DFT results

NiCu4Au2 (I4/mmm) | r2SCAN meta-GGA | imaginary part of the dielectric constant due to interband transitions at 0.5 eV: 95 | imaginary part of the dielectric constant due to interband transitions at 0.75 eV: 45 | imaginary part of the dielectric constant due to interband transitions at 1 eV: 22 | imaginary part of the dielectric constant due to interband transitions at 1.25 eV: 17 | imaginary part of the dielectric constant due to interband transitions at 1.5 eV: 18 | imaginary part of the dielectric constant due to interband transitions at 2 eV: 20
trigonal RbPtTeO₆ (P312, no. 149) | r2SCAN meta-GGA | Pt spin moment magnitude (with SOC): 0.28 μB | net spin moment with SOC: 0.93 μB per formula unit
trigonal Rb₂KRhCl₆ (P3̄m1, no. 164) | HSE06 hybrid DFT | calculated direct band gap: 3.51 eV | calculated band gap in the presence of spin-orbit coupling: 3.44 eV
monoclinic Na₃LiPu₂Te₆ (C2/m, no. 12) | r2SCAN+rVV10 | NN Pu–Te separation: 3.04 angstrom | NN Li–Te separation: 3.09 angstrom | NN Na–Te separation: 3.19 angstrom
La6Ru2Au (C2/m) | r2SCAN meta-GGA | Au 5d electron count per atom (filled states): 9.6 | band center ε_5d − E_F of occupied Au states: -4.75 eV
monoclinic HfTi₄Bi (C2/m, no. 12) | r2SCAN meta-GGA | plasma frequency: 1.74 eV | rms electron group velocity at E_F: 1.88 ×10⁵ m/s | interconnect figure of merit ρλ: 33.1 ×10⁻¹⁶ Ω m² | lowest plasma frequency ω_p: 1.32 eV | Drude plasma energy (maximum over directions): 2.09 eV | best-axis ρλ: 25.4 ×10⁻¹⁶ Ω m²
tetragonal NbGa₂Al (I4̄m2, no. 119) | r2SCAN meta-GGA | NN Ga–Al separation: 2.68 angstrom | NN Nb–Ga separation: 2.68 angstrom
Ag5CoF8 (I-4) | r2SCAN+U | magnetic polarization J: 0.26 T
CuMn2Ti3(PO4)6 (P1) | r2SCAN+U | average QTAIM atomic volume of Cu: 8.8 Å³ | average QTAIM atomic volume of Mn: 11.6 Å³ | average QTAIM atomic volume of Ti: 6.8 Å³ | average QTAIM atomic volume of P: 2.8 Å³ | average QTAIM atomic volume of O: 15.4 Å³
monoclinic Ca₂PdSb (P2₁/m, no. 11) | r2SCAN+rVV10 | ρλ product along the least favorable axis: 62.6 ×10⁻¹⁶ Ω m² | current spin polarisation P: -15 %
Fr2VCl5 (P4/mmm) | r2SCAN+U+rVV10 | conduction-band effective mass: 27.00 m₀
Ca4LuO(BO3)3 (Cm) | HSE06 hybrid DFT | calculated E_g: 6.24 eV